We ran PBEsol ΔSCF on r2SCAN+rVV10 geometries on a surface Mo atom (bonded to O and 10 Mo, and to C of the adsorbate; 1.0 Å below the adsorbate-free surface's top heavy atom) beside reacted AlEt3 (split into C4H10Al (on O) and C2H5 (on Mo)) on Mo(110) with half a monolayer of O adsorbed at three-fold hollows in a (2×1) pattern (at a coverage of 0.89/nm²) (remark: its lab check passed, but had no case like this; other products may be lower) and found that its Mo 3d5/2 core-electron binding energy (CEBE) from E_F on a scale anchored to one measured line is 228.12 eV and its Mo 3d5/2 core-level shift with respect to the substrate line is 0.22 eV. We ran r2SCAN on a Zn atom (bonded to 4 O; to 5 O without the defect; 2.33 Å from the defect) at an O vacancy holding one H (charge -1; as H on metal; the missing O was bonded to 2 In and 2 Zn; nearest metals Zn at 2.1 Å, In at 2.2 Å, In at 2.3 Å, Zn at 2.3 Å and Ga at 3.4 Å) in a-InGaZnO4 (low density, 5.24 g/cc) (remark: such values missed their lab check; a learned potential made the glass; it may ionize in a larger cell; metals trap two of the electrons, and in HSE06 such forms are almost never as stable as charge +1) and found that its ⁶⁷Zn C_Q is -28.3 MHz and its EFG tensor asymmetry is 0.80.